First-principles data

CsC4O2N2H3S [C2/m]; r2SCAN shifted to the HSE06 gap; refractive index at 589 nm in a direction 23° from the a axis: 1.55; index of refraction along b at a wavelength of 589 nm: 1.95; refractive index at 12° from [001] at a wavelength of 589 nm: 1.98
Rb<sub>2</sub>IF<sub>5</sub> [#2]; r2SCAN shifted to the HSE06 gap; refractive index at 589 nm in a direction 39° from the a axis: 1.42; refractive index at 589 nm in a direction 51° from the a axis: 1.61; refractive index for 589 nm light polarised at an angle of 35° to the b-axis: 1.62
CmHI<sub>2</sub> [#160]; r2SCAN+rVV10 shifted to the HSE06 gap; ordinary refractive index at 589 nm: 2.38; refractive index n in the crystallographic c direction at λ = 589 nm: 2.35
AgAlSnS4 [I-4]; r2SCAN shifted to the HSE06 gap; ordinary refractive index at 589 nm: 2.53; refractive index n in the crystallographic c direction at λ = 589 nm: 2.48
Cs3Ho2TmSe6 [No. 12]; r2SCAN+rVV10 shifted to the HSE06 gap; RI (λ = 589 nm, ⊥ ab plane): 2.36; index of refraction along b at a wavelength of 589 nm: 2.45; refractive index at 589 nm for light polarized along a: 2.45
NiRuSe<sub>4</sub> [#14]; r2SCAN shifted to the HSE06 gap; refractive index at 36° from [001] at a wavelength of 589 nm: 4.54; index of refraction along b at a wavelength of 589 nm: 4.78; refractive index at 589 nm in a direction 36° from the a axis: 4.90
bismuth tellurium iodide [#186]; r2SCAN shifted to the HSE06 gap+SOC; ordinary refractive index at 589 nm: 4.04; refractive index n in the crystallographic c direction at λ = 589 nm: 4.25
Rb<sub>2</sub>HgBr<sub>3</sub>Cl [#71]; r2SCAN+rVV10 shifted to the HSE06 gap; refractive index at 589 nm for light polarized along a: 1.91; index of refraction along b at a wavelength of 589 nm: 1.99; refractive index n in the crystallographic c direction at λ = 589 nm: 1.94